Calculated properties

We ran SevenNet-l3i5 (machine-learned potential) on Sr2Ni2GaGe (P4mm, No. 99) and found that its formation enthalpy is -0.46 eV/atom. When Hf3In (Pm-3n, No. 223) (external pressure of 6 GPa) is calculated with DFT-r2SCAN, the D(E) averaged from about 0.2 eV below to about 0.2 eV above EF is 0.769 states/eV per atom. We ran DFT-r2SCAN on MoWAu8 (Cmmm, No. 65) and found that its cell volume per atom is 17.0 Å^3/atom. We ran DFT-HSE06 on NiAs-type nickel(II) telluride and found that its D(E) averaged from about 0.4 eV below to about 0.4 eV above EF is 0.468 states/eV per atom.